Simulation summary

Calculations on a single Cu atom adsorbed on a pseudomorphic Rh bilayer on Ru(0001) with transition-state theory on PBEsol (remark: not checked against measurements; the added element's arrangement is assumed) yield a site-to-site jump frequency per path along the easiest direction at 25 °C of 2.2e+10 s⁻¹ and a site-to-site jump frequency per path along the easiest direction at 100 °C of 5.5e+10 s⁻¹. With transition-state theory on r2SCAN+rVV10, we obtain for a single Ru adatom on Cu(111) with In in a quarter of its top layer (remark: not checked against measurements; functionals disagree on its spin; the added element's arrangement is assumed) a site-to-site jump frequency per path along the easiest direction at 25 °C of 7.0 s⁻¹, a site-to-site jump frequency per path along the easiest direction at 100 °C of 1500 s⁻¹, a site-to-site jump frequency per path along the easiest direction at 250 °C of 640000 s⁻¹ and a site-to-site jump frequency per path along the easiest direction at 400 °C of 1.9e+07 s⁻¹. With transition-state theory on r2SCAN+rVV10, we obtain for a Sb monomer on Mo(110) (remark: this method missed its lab check on barriers) a site-to-site jump frequency per path along the easiest direction at 25 °C of 72 s⁻¹, a site-to-site jump frequency per path along the easiest direction at 100 °C of 9000 s⁻¹, a site-to-site jump frequency per path along the easiest direction at 250 °C of 2.2e+06 s⁻¹ and a site-to-site jump frequency per path along the easiest direction at 400 °C of 4.6e+07 s⁻¹. With transition-state theory on PBEsol, we obtain for a single Ir adatom on Ir(110) (remark: the same calculation in r2SCAN+rVV10 missed its lab check on barriers) a site-to-site jump frequency per path along the easiest direction at 25 °C of 6.8e-07 s⁻¹, a site-to-site jump frequency per path along the easiest direction at 100 °C of 0.0030 s⁻¹, a site-to-site jump frequency per path along the easiest direction at 250 °C of 44 s⁻¹ and a site-to-site jump frequency per path along the easiest direction at 400 °C of 9000 s⁻¹. With transition-state theory on RPBE, we obtain for a single Mo adatom on Ta(100) (remark: the same calculation in r2SCAN+rVV10 missed its lab check on barriers; the prefactor is assumed, and may be tenfold off) a site-to-site jump frequency per path along the easiest direction at 25 °C of 2.8e-11 s⁻¹, a site-to-site jump frequency per path along the easiest direction at 100 °C of 1.7e-06 s⁻¹, a site-to-site jump frequency per path along the easiest direction at 250 °C of 0.54 s⁻¹ and a site-to-site jump frequency per path along the easiest direction at 400 °C of 640 s⁻¹. With transition-state theory on PBEsol, we obtain for a single Ru adatom on W(110) with Mn in a quarter of its top layer (remark: not checked against measurements; the added element's arrangement is assumed) a site-to-site jump frequency per path along the easiest direction at 25 °C of 0.00044 s⁻¹, a site-to-site jump frequency per path along the easiest direction at 100 °C of 0.59 s⁻¹, a site-to-site jump frequency per path along the easiest direction at 250 °C of 2200 s⁻¹ and a site-to-site jump frequency per path along the easiest direction at 400 °C of 210000 s⁻¹.